DFT-r2SCAN predicts that Ca2Ni2Ag [Immm] has a Ca-site V$_{zz}$ of -2.22 ×10²¹ V/m², a η of the EFG at Ca of 0.89, an absolute value of eQV_zz/h at the calcium nucleus of 2.19 MHz, a highest NQR transition frequency for Ca of 0.429 MHz, a Ni-site V$_{zz}$ of 1.88 ×10²¹ V/m² and a η of the EFG at Ni of 0.03.

DFT-r2SCAN predicts that Ca$_2$Au$_3$ZnGa$_4$ intermetallic [P-4m2, #115] has a DOS at E$_F$ with SOC of 0.40 per eV per atom.